Formula & Method & Closest Al(ads)–Ni(surf) contact [Å] & d$_{min}$(Al_ads-Al_surf) [Å] & Closest H(ads)–Ni(surf) contact [Å] & Intra-adsorbate Al–N bond length [Å] & Longest C-N bond length in the adsorbate [Å] & Longest Al-H bond length in the adsorbate [Å] \\
\hline
AlH3(N(CH3)3) adsorbed on Al/Ni-terminated NiAl(110) & rev-vdW-DF2 & 2.43 & 2.85 & 1.56 & 2.10 & 1.49 & 1.84 \\